Simulation summary

## Fm-3m NaI(100) on P42/mnm MgTa2O6(100)
r²SCAN+rVV10 with HSE06 band edges results
valence band lineup (NaI measured from MgTa2O6): 2.16 eV
conduction band lineup (NaI measured from MgTa2O6): 2.18 eV